A Ga atom (bonded to 4 O; 2.91 Å from the defect) at an O vacancy holding one H (charge -1; as H on metal; the missing O was bonded to 1 In, 2 Ga and 1 Zn; nearest metals Ga at 1.9 Å, Ga at 2.2 Å, In at 2.3 Å, Ga at 2.9 Å and Zn at 3.0 Å) in low-density amorphous InGaZnO<sub>4</sub> (4.75 g/cm³) was studied in LAK on r²SCAN geometries (remark: such values missed their lab check; a learned potential made the glass; metals trap two of the electrons, and in HSE06 such forms are almost never as stable as charge +1), where its nuclear quadrupole coupling constant C_Q of ⁷¹Ga equals -14.2 MHz.